2H-WSe2 (P63/mmc) with a substitutional Br_Se density of 6.7×10²⁰ cm⁻³ (2.08% of the Se sublattice), bulk layered host at its undoped r2SCAN+rVV10 lattice constants, regularly spaced neutral dopants, without spin-orbit effects
functional: LAK on r2SCAN+rVV10 geometries
remark: not checked against measurements
Br share of the CB edge: 1.7 %
E_c(minority spin) − E_c(majority spin): 0.013 eV